| crystal | space group | system | functional | remark | result |
|---|---|---|---|---|---|
| monoclinic ZrO2 | P21/c | C–Nb defect pair (C_{O}–Nb_{Zr}), charge 0, spin 1/2, on the O site with 4 Zr at a mean 2.21 Å, about C1 symmetry, nucleus: O with 3 Zr at 2.14 to 2.27 Å and 1 Nb at 2.33 Å, 2.63 Å from the atom with the most spin | HSE06 | this charge is never the stable one | Fermi contact hyperfine coupling a_iso of ¹⁷O -15.7 MHz; anisotropic ¹⁷O hyperfine coupling constant b (A∥ = a + 2b) -4.69 MHz; ¹⁷O quadrupolar coupling constant C_Q -1.54 MHz; EFG asymmetry parameter η 0.38; spin density integrated over the atom's Voronoi cell 0.030 electrons; s-orbital spin population in the atom's PAW sphere 0.002 electrons |
| alpha-Al2O3 | - | La–Zr defect pair (La_{Al}–Zr_{Al}), charge +2, spin 1/2, about C1 symmetry, nucleus: O with 4 Al at 1.88 to 2.24 Å and 1 O at 2.09 Å, with the most spin | PBEsol on HSE06 geometries | - | Fermi contact hyperfine coupling a_iso of ¹⁷O -33.4 MHz; anisotropic ¹⁷O hyperfine coupling constant b (A∥ = a + 2b) -63.9 MHz; ¹⁷O quadrupolar coupling constant C_Q -5.51 MHz; spin density integrated over the atom's Voronoi cell 0.397 electrons |
| α-quartz SiO2 | P3221 | S–Sn defect pair (S_{O}–Sn_{Si}), charge -1, spin 1/2, about C1 symmetry, nucleus: O with 1 Si at 1.58 Å and 1 Sn at 1.98 Å, 1.98 Å from the atom with the most spin | r2SCAN on HSE06 geometries | in a test radical the isotropic part was over 25% off the all-electron value | Fermi contact hyperfine coupling a_iso of ¹⁷O -37.4 MHz; anisotropic ¹⁷O hyperfine coupling constant b (A∥ = a + 2b) -5.69 MHz |
| β-Ga2O3 | C2/m | Cl–N defect pair (Cl_{O}–N_{O}), charge +1, spin 1/2, on the O site with 3 Ga at a mean 1.91 Å and the O site with 3 Ga at a mean 1.87 Å, about C1 symmetry, nucleus: O with 3 Ga at 1.80 to 1.95 Å, 2.97 Å from the atom with the most spin | DD-PBE0 on HSE06 geometries | - | Fermi contact hyperfine coupling a_iso of ¹⁷O -4.54 MHz; anisotropic ¹⁷O hyperfine coupling constant b (A∥ = a + 2b) -3.42 MHz; ¹⁷O quadrupolar coupling constant C_Q 6.37 MHz; spin density integrated over the atom's Voronoi cell 0.019 electrons |
| monoclinic HfO2 | - | Ba–F defect pair (Ba_{Hf}–F_{i}), charge 0, spin 1/2, about C1 symmetry, nucleus: O with 3 Hf at 2.05 to 2.16 Å and 1 O at 2.33 Å, 2.33 Å from the atom with the most spin | DD-PBE0 on HSE06 geometries | a lower, rearranged state exists | Fermi contact hyperfine coupling a_iso of ¹⁷O -32.8 MHz; anisotropic ¹⁷O hyperfine coupling constant b (A∥ = a + 2b) -32.0 MHz; ¹⁷O quadrupolar coupling constant C_Q -2.53 MHz; spin density integrated over the atom's Voronoi cell 0.191 electrons |
| rutile TiO2 | P42/mnm | Ir-for-Ti substitution, charge 0, spin 1/2, about C2h symmetry, nucleus: O with 3 Ti at 1.94 to 1.99 Å, 4.08 Å from the atom with the most spin, mean of 4 alike | DD-PBE0 on HSE06 geometries | - | Fermi contact hyperfine coupling a_iso of ¹⁷O -0.61 MHz; anisotropic ¹⁷O hyperfine coupling constant b (A∥ = a + 2b) -0.67 MHz; ¹⁷O quadrupolar coupling constant C_Q 1.44 MHz; spin density integrated over the atom's Voronoi cell 0.004 electrons |
| ordered Hf0.5Zr0.5O2 | Pc | Ti–Y defect pair (Ti_{Hf}–Y_{Hf}), polar orthorhombic phase, Hf and Zr in alternate (001) planes, charge 0, spin 1/2, about C1 symmetry, nucleus: O with 1 Hf at 2.13 Å, 1 Ti at 2.14 Å, 1 O at 2.26 Å and 1 Zr at 2.27 Å, with the most spin | r2SCAN on HSE06 geometries | a lower, rearranged state exists; in a test radical the isotropic part was over 25% off the all-electron value | Fermi contact hyperfine coupling a_iso of ¹⁷O -87.9 MHz; anisotropic ¹⁷O hyperfine coupling constant b (A∥ = a + 2b) -88.4 MHz |
| cubic Y2O3 | - | Hf–vacancy defect pair (Hf_{Y}–Vac_{O}), charge 0, spin 1/2, on the Y site with 6 O at a mean 2.28 Å, about C1 symmetry, nucleus: O with 4 Y at 2.23 to 2.29 Å, 4.51 Å from the atom with the most spin | PBEsol on HSE06 geometries | - | Fermi contact hyperfine coupling a_iso of ¹⁷O -6.73 MHz; anisotropic ¹⁷O hyperfine coupling constant b (A∥ = a + 2b) -1.26 MHz; ¹⁷O quadrupolar coupling constant C_Q 0.57 MHz; spin density integrated over the atom's Voronoi cell 0.032 electrons |